Computed values

With r2SCAN, we obtain for trigonal Ti₃ZrIn₂C₂ (#164) (constrained to the Hf₃ZrIn₂C₂ lattice) a density of states N(E) averaged over approximately EF ± 0.4 eV of 0.377 states/eV per atom.

Calculations on Sc4Ru3Pd (I41/amd) with GAM yield a density of states N(E) averaged over approximately EF ± 0.4 eV of 0.680 states/eV per atom.

With vdW-DF-C09, we obtain for monoclinic WTiSn₂Se₈ (#12) (remark: doubtful: the average over energy may be far from the value at the Fermi level itself, and can even change the other way) a density of states N(E) averaged over approximately EF ± 0.4 eV of 0.510 states/eV per atom.

Calculations on delta-Ni₂Si (-2.25% (100) biaxial strain, out-of-plane dimension fixed) with PBEsol yield a density of states N(E) averaged over approximately EF ± 0.4 eV of 0.385 states/eV per atom, an energy relative to the unstrained structure of 19.33 meV per atom and a ⟨σ∥⟩ (tension positive) of -13.82 GPa.

With TASK, we obtain for rhombohedral Zr₃O (#155) a density of states N(E) averaged over approximately EF ± 0.4 eV of 0.471 states/eV per atom.

Calculations on Ti2Ni2SiGe (P21/m) (at 12 GPa) with PBEsol (remark: doubtful: the average over energy may be far from the value at the Fermi level itself, and can even change the other way) yield a density of states N(E) averaged over approximately EF ± 0.4 eV of 0.482 states/eV per atom.

With r2SCAN, we obtain for CoPt2Pd5 (I4/mmm) (spins ferromagnetic) a density of states N(E) averaged over approximately EF ± 0.4 eV of 1.149 states/eV per atom, an electron spin polarization in an energy window around EF of -37.93 % and a maximum local spin moment of 2.347 Bohr magnetons.

With PBEsol, we obtain for tetragonal Sr₃Sc₂O₇ (#139) ((001) in-plane biaxial strain of +0.75%) a density of states N(E) averaged over approximately EF ± 0.4 eV of 0.902 states/eV per atom, an energy relative to the unstrained structure of 1.049 meV per atom and a ⟨σ∥⟩ (tension positive) of 1.733 GPa.

Calculations on CoNi2Pt3Al6 (Pm) with r2SCAN yield a density of states N(E) averaged over approximately EF ± 0.4 eV of 0.439 states/eV per atom.

Calculations on tetragonal HgSnBi₂ (#123) with PBEsol yield a density of states N(E) averaged over approximately EF ± 0.4 eV of 0.564 states/eV per atom.

With LDA, we obtain for trigonal Al₂BN₂As (#156) a density of states N(E) averaged over approximately EF ± 0.4 eV of 0.099 states/eV per atom.

Calculations on cubic PuTl₃ (#221) ((111) in-plane biaxial strain of +1.5%) with LDA yield a density of states N(E) averaged over approximately EF ± 0.4 eV of 1.785 states/eV per atom, a maximum local spin moment of 5.275 Bohr magnetons, an energy relative to the unstrained structure of 4.330 meV per atom and a ⟨σ∥⟩ (tension positive) of 1.790 GPa.

Calculations on hexagonal UFe₆Ge₆ (#191) with HSE06 yield a density of states N(E) averaged over approximately EF ± 0.4 eV of 0.307 states/eV per atom, an electron spin polarization in an energy window around EF of -8.18 % and a maximum local spin moment of 2.933 Bohr magnetons.

With r2SCAN, we obtain for monoclinic MnBPb (#11) (90-degree spiral spin configuration) a density of states N(E) averaged over approximately EF ± 0.4 eV of 0.583 states/eV per atom and a maximum local spin moment of 3.522 Bohr magnetons.

With r²SCAN+D3(BJ), we obtain for orthorhombic V₂TiReS₈ (#38) a density of states N(E) averaged over approximately EF ± 0.4 eV of 0.450 states/eV per atom.

Calculations on rhombohedral La₂Co₁₇ (#166) with HSE12s yield a density of states N(E) averaged over approximately EF ± 0.4 eV of 0.293 states/eV per atom, an electron spin polarization in an energy window around EF of -32.19 % and a maximum local spin moment of 2.227 Bohr magnetons.